Calculated properties

silicon dangling bond with two Si neighbors and one O neighbor, near the interface between Si(001) and HfSiO₄, 0.7 Å into the Si from interface 1, the upper (001) face of Si against HfSiO4, total charge 0, reaction: Si-H + HCl → Si-Cl + H2; r2SCAN + transition-state theory with a kT/h prefactor (remark: one path at one site in one model; the products have a lower arrangement; not checked against measurements); common logarithm of the zero-point-corrected back-reaction rate in s⁻¹ at 125 °C: -5.6; common logarithm of the zero-point-corrected back-reaction rate in s⁻¹ at 400 °C: 2.2
silicon dangling bond with two Si neighbors and one O neighbor, near the interface between Si(001) and SiO₂, 1.2 Å into the Si from interface 1, total charge 0, reaction: Si-H + HCl → Si-Cl + H2; HSE06 + transition-state theory with a kT/h prefactor (remark: one path at one site in one model; not checked against measurements); common logarithm of the zero-point-corrected back-reaction rate in s⁻¹ at 125 °C: -16.4; common logarithm of the zero-point-corrected back-reaction rate in s⁻¹ at 400 °C: -4.2
oxygen vacancy near the a-SiO₂/β-Ga₂O₃(2̄01) interface, 5.1 Å into the amorphous SiO2 from interface 1, total charge 0, reaction: Si-Si + H2 → Si-H + H-Si; r2SCAN+rVV10 + transition-state theory with a kT/h prefactor (remark: one path at one site in one model; not checked against measurements); common logarithm of the zero-point-corrected back-reaction rate in s⁻¹ at 125 °C: -17.7; common logarithm of the zero-point-corrected back-reaction rate in s⁻¹ at 400 °C: -5.0
a Si dangling bond (backed by two Si and one O) near the interface of HfO2 on Si(001), 0.4 Å into the Si from interface 1, the upper (001) face of Si against HfO2, total charge 0, reaction: Si• + NH3 → Si-NH2 + H; HISS + transition-state theory with a kT/h prefactor (remark: one path at one site in one model; the bonds that change differ from those named; the released atom ends up bonded, not free; the products have a lower arrangement; not checked against measurements); common logarithm of the zero-point-corrected back-reaction rate in s⁻¹ at 125 °C: 7.1; common logarithm of the zero-point-corrected back-reaction rate in s⁻¹ at 400 °C: 9.7
Si dangling bond backed by three C near the nitrided SiO₂/4H-SiC interface on the polar faces, 0.7 Å into the 4H-SiC from interface 1, the Si face, (0001), of 4H-SiC against nitrided SiO2, total charge 0, reaction: Si-H + HCl → Si-Cl + H2; r2SCAN + transition-state theory with a kT/h prefactor (remark: one path at one site in one model; the products have a lower arrangement; not checked against measurements); common logarithm of the zero-point-corrected back-reaction rate in s⁻¹ at 125 °C: -1.0; common logarithm of the zero-point-corrected back-reaction rate in s⁻¹ at 400 °C: 4.9
O vacancy near the interface of amorphous SiO₂ on monolayer MoS₂, 8.0 Å into the amorphous SiO2 from interface 1, total charge 0, reaction: Si-Si + a free H atom → Si• + H-Si, or a bridge of H; HSE06+D3(BJ) + transition-state theory with a kT/h prefactor (remark: one path at one site in one model; may include a change elsewhere in the stack; not checked against measurements); common logarithm of the zero-point-corrected back-reaction rate in s⁻¹ at 125 °C: -5.2; common logarithm of the zero-point-corrected back-reaction rate in s⁻¹ at 400 °C: 2.5
Ge dangling bond bonded to two Si atoms and one Ge atom near the interface between SiO₂ and fully relaxed Si₀.₂₅Ge₀.₇₅(001), 0.9 Å into the Si0.25Ge0.75 from interface 1, total charge 0, reaction: Ge• + H2O → Ge-OH + H; HISS + transition-state theory with a kT/h prefactor (remark: one path at one site in one model; the released atom ends up bonded, not free; the products have a lower arrangement; not checked against measurements); common logarithm of the zero-point-corrected back-reaction rate in s⁻¹ at 125 °C: 7.0; common logarithm of the zero-point-corrected back-reaction rate in s⁻¹ at 400 °C: 9.6
SiO₂ on biaxially strained Si₀.₅Ge₀.₅(001) (in-plane lattice constant of Si), Si dangling bond (backed by two Si and one Ge, a centre of the Pb family) near the interface, 0.9 Å into the Si0.5Ge0.5 from interface 1, total charge 0, reaction: Si• + HCl → Si-Cl + H; LC-ωPBE + transition-state theory with a kT/h prefactor (remark: one path at one site in one model; a route with other bond changes is lower; the released atom ends up bonded, not free; the products have a lower arrangement; not checked against measurements); common logarithm of the zero-point-corrected back-reaction rate in s⁻¹ at 125 °C: 0.7; common logarithm of the zero-point-corrected back-reaction rate in s⁻¹ at 400 °C: 5.9
near-interface V_N, Si₃N₄ on the polar faces of Al₀.₂₅Ga₀.₇₅N, 5.9 Å into the Al0.25Ga0.75N from interface 2, the N face, (000-1), of Al0.25Ga0.75N against Si3N4, total charge +1, reaction: the N vacancy + H2 → 2 H on its cations; HISS + transition-state theory with a kT/h prefactor (remark: one path at one site in one model; not checked against measurements); common logarithm of the zero-point-corrected back-reaction rate in s⁻¹ at 125 °C: -18.0; common logarithm of the zero-point-corrected back-reaction rate in s⁻¹ at 400 °C: -5.2
silicon dangling bond with two Si neighbors and one O neighbor, near the interface between Si(001) and Al₂O₃, 0.6 Å into the Si from interface 1, the upper (001) face of Si against Al2O3, total charge 0, reaction: Si• + H2S → Si-SH + H; r2SCAN + transition-state theory with a kT/h prefactor (remark: one path at one site in one model; the bonds that change differ from those named; the released atom ends up bonded, not free; only one step of a longer route, starting from an intermediate; not checked against measurements); common logarithm of the zero-point-corrected back-reaction rate in s⁻¹ at 125 °C: 10.8; common logarithm of the zero-point-corrected back-reaction rate in s⁻¹ at 400 °C: 11.9
O vacancy close to the Ge(001)/GeO₂ interface, 1.9 Å into the amorphous GeO2 from interface 1, total charge 0, reaction: Ge-Ge + H2O → Ge-OH + H-Ge; HISS + transition-state theory with a kT/h prefactor (remark: one path at one site in one model; may include a change elsewhere in the stack; more than one step, with one saddle converged; the products have a lower arrangement; not checked against measurements); common logarithm of the zero-point-corrected back-reaction rate in s⁻¹ at 125 °C: -2.3; common logarithm of the zero-point-corrected back-reaction rate in s⁻¹ at 400 °C: 4.1
gallium dangling bond back-bonded to three nitrogen atoms near the interface of SiO₂ on polar Al₀.₂₅Ga₀.₇₅N faces, 0.6 Å into the Al0.25Ga0.75N from interface 1, the metal face, (0001), of Al0.25Ga0.75N against SiO2, total charge 0, reaction: among the atoms of Ga• + HCl, a step that breaks Ga-Cl, Ga-H, Ga-O and Cl-H and forms Al-Cl and O-H; r2SCAN + transition-state theory with a kT/h prefactor (remark: one path at one site in one model; a more direct path may be much lower; may include a change elsewhere in the stack; not checked against measurements); common logarithm of the zero-point-corrected back-reaction rate in s⁻¹ at 125 °C: 2.7; common logarithm of the zero-point-corrected back-reaction rate in s⁻¹ at 400 °C: 7.1